First-principles data

Calculations on HfInScZn [P4mm, No. 99] with DFT-PBEsol yield a single-crystal elastic constant C13 of 90.61 GPa, a single-crystal elastic constant C33 of 107.9 GPa, a single-crystal elastic constant C44 of 71.13 GPa, a Voigt-Reuss-Hill Poisson ratio ν$_{VRH}$ of 0.323, a longitudinal wave speed c$_{L}$ in a polycrystal of 4.121 km/s and a transverse wave speed c$_{T}$ in a polycrystalline solid of 2.106 km/s.
With DFT (r2SCAN), we obtain for the (010) Nb$_{3}$Ta$_{10}$ surface [P$\bar{1}$, No. 2] (d$_{slab}$ = 10.8 Å) an E$_{surf}$ of 2.85 J/m^2.